harmonic transition-state theory on rev-vdW-DF2 gives the reaction Al(C2H5)3* → Al(C2H5)2* + C2H5* on Al-terminated γ-TiAl(110) precovered with 8.8 Cl per nm² (1.37 nm² cell) (remark: this method missed its lab check on clean surfaces' barriers; the surface itself rearranges; the layer rearranges into a lower form than its reference; an adsorbed state may be short-lived; counts from the reactant's rearranged layer; the top may be too high, as its layer is in a higher form than the reactant's; the search may have missed a lower arrangement of the layer; may include a further rebuilding of the surface; the layer is metastable; may be too fast, as any rise to the separated fragments isn't counted) a log10 of the forward rate constant in s⁻¹ (200 °C) of 6.7, a log10 of the forward rate constant in s⁻¹ (300 °C) of 7.5 and a log10 of the forward rate constant in s⁻¹ (400 °C) of 8.1.